formula  symmetry  theory  result
Rb4AgBr3  Cmmm  r2SCAN+rVV10  mean Bader basin volume (Rb) 30.5 Å³; mean Bader basin volume (Ag) 55.1 Å³; mean Bader basin volume (Br) 49.9 Å³
ScFe2In  Pmma  r2SCAN  log moment slope with log volume 0.75; hydrostatic bulk modulus 94.6 GPa
Ca2CeO4  Pbam  r2SCAN  distance to the next valence band 0.00 eV
LaSe2I2  P-1  r2SCAN+rVV10  formation energy -1.28 eV per atom